Simulation summary

r2SCAN with half a core hole gives an O atom (neighbours Ga at 1.82 Å (which has 4 O), Zn at 1.96 Å (4 O), In at 2.05 Å (5 O)) in low-density a-InGaZnO4 (ρ = 5.53 g/cm³) (non-defective cell, melt-quench realization 2, spectrum broadened by 1 eV, photon energies calibrated using the experimental ZnO peak) (remark: such values missed their lab check; a learned potential made the glass) an onset of the O K-edge absorption (where the cross-section reaches 0.25 Mb) of 532.15 eV, a centroid of the O K-edge absorption (over 528 to 548 eV) of 538.93 eV, a peak energy of the O K-edge absorption (1st of 3 peaks) of 534.9 eV, a peak energy of the O K-edge absorption (2nd of 3 peaks) of 538.3 eV and a peak energy of the O K-edge absorption (3rd of 3 peaks) of 545.6 eV.